First-principles data

Task: estimate the LDA result for alpha-Co (#194).
Answer: net spin moment 1.64 Bohr magnetons per atom
In experiments on it, the saturation moment per atom is 1.716 μB (saturation value at 0 K).

Task: estimate the r²SCAN result for the Cr-Pd compound CrPd₃ (#139) (at 5 GPa).
Answer: net spin moment 0.84 Bohr magnetons per atom

Task: estimate the LDA result for cubic SrVO₃ (+2.25% shear strain between [110] and [001]) (remark: doubtful: the k-mesh, or the interpolation on it, may be too coarse).
Answer: net spin moment 0.06 Bohr magnetons per atom

Task: estimate the r2SCAN+rVV10 result for IrSi₄O₁₀ (#130) (on the lattice of CoSi4O10).
Answer: net spin moment 0.20 Bohr magnetons per atom